{"formula": "KZr2N3", "sg": "P-3m1", "xc": "HSE06 hybrid DFT", "ΔE_f [eV per atom]": -1.42}
{"formula": "T2-MgAl2C2", "sg": "P-3m1", "xc": "HSE06+D3", "ΔE_f [eV per atom]": -0.20}
{"formula": "Ru5ZnAl7", "sg": "P-1", "xc": "r2SCAN meta-GGA", "ΔE_f [eV per atom]": -0.65}
{"formula": "K4CaSi2Se2S4", "sg": "C2", "xc": "HSE06 hybrid DFT", "ΔE_f [eV per atom]": -1.33}
{"formula": "Y4O5Se", "sg": "P-3m1", "xc": "r2SCAN meta-GGA", "ΔE_f [eV per atom]": -3.61}
{"formula": "Zn5I2O12", "sg": "Pn-3", "xc": "r2SCAN meta-GGA", "ΔE_f [eV per atom]": -0.96}
{"formula": "CsCa3Nb8O16", "sg": "P2/c", "xc": "r2SCAN meta-GGA", "ΔE_f [eV per atom]": -2.83}
{"formula": "Ba3Si6O12N2", "sg": "P-3", "xc": "r2SCAN0", "ΔE_f [eV per atom]": -3.00}
{"formula": "KF", "sg": "F-43m", "expt.": "KF (NaCl type, Fm-3m): formation enthalpy = -569 kJ/mol, or -2.95 eV/atom", "xc": "r2SCAN meta-GGA", "ΔE_f [eV per atom]": -2.81}
{"formula": "Pt3Sc2Te3", "sg": "Imm2", "xc": "r2SCAN meta-GGA", "ΔE_f [eV per atom]": -1.01}
{"formula": "MnNi3Sn2", "sg": "P-3m1", "xc": "r2SCAN meta-GGA", "ΔE_f [eV per atom]": -0.17}
{"formula": "Mg4Ti3O10", "sg": "I4_1/a", "xc": "HSE06 hybrid DFT", "ΔE_f [eV per atom]": -3.01}